First-principles data

cesium sodium chromium chloride (Cs3NaCr2Cl9) (P-3m1, No. 164) / r2SCAN+U+rVV10 shifted to the HSE06 gap / RI (long-wavelength limit) 2.61 / ion-clamped dielectric constant 6.84 / refractive index at 589 nm 1.57 / Δn (long-wavelength limit) 1.494 / birefringence at 589 nm 0.785 / energy at which direct absorption first reaches 1 per micrometre 0.50 eV
barium yttrium iridium oxide (Ba3YIrO6) (R-3c, No. 167) / r2SCAN + SOC / SOC-induced valence-band spin splitting 0.00 meV / spin-splitting parameter α of the valence band 0.00 eV Å / magnitude of the conduction-band spin splitting 0.00 meV / SOC-induced spin-splitting parameter α (conduction band) 0.00 eV Å
SnSe2O6 (P2_1/c, No. 14) / r2SCAN / average QTAIM charge of Sn 2.67 e / average QTAIM charge of Se 2.16 e / average QTAIM charge of O -1.17 e
mercury rhodium fluoride (Hg2RhF8) (P-1, No. 2) / HSE06 / calculated band gap Eg 2.32 eV
lanthanum platinum phosphide (La2PtP2) (P6_3/mmc, No. 194) / r2SCAN / average QTAIM charge of La 1.70 e / average QTAIM charge of Pt -0.91 e / average QTAIM charge of P -1.25 e
Pr-Pt compound PrPt (Pnma, No. 62) / r2SCAN / mean atomic volume 24.6 Å³ per atom
Sc-Ru-Ga compound Sc2RuGa3 (P6_3/mmc, No. 194) / r2SCAN / real part of the dielectric function at 633 nm 4.6 / imaginary relative permittivity (2nk) at 633 nm 22
VHg3Te2F6 (C2/m, No. 12) / r2SCAN+U / calculated min. direct gap 1.40 eV / calculated band-gap energy (incl. SOC) 1.34 eV
Cd3Mg2TeS4 (I-4m2, No. 119) / r2SCAN+rVV10 / m*_DOS (electrons) 0.19 m₀ / effective DOS Nc (T = 300 K) 2.1e+18 cm⁻³ / energy distance from the lowest conduction band to the next 1.55 eV / effective mass of a hole (m*h) 0.58 m₀ / mh* (DOS) 3.6 m₀ / NV (300 K) 1.7e+20 cm⁻³
C4H16In2N2Sb2Se7 (C2/c) / r2SCAN+rVV10 / mh* (DOS) 5.0 m₀ / NV (300 K) 2.8e+20 cm⁻³ / splitting of the top two valence bands 0.00 eV
copper cobalt manganese oxide (CuCoMnO4) (C222_1, No. 20) / r2SCAN+U / mean atomic volume 10.3 Å³ per atom
AcPd4Al (Cmmm) / r2SCAN / real part of the dielectric function at 633 nm -5.8 / imaginary relative permittivity (2nk) at 633 nm 19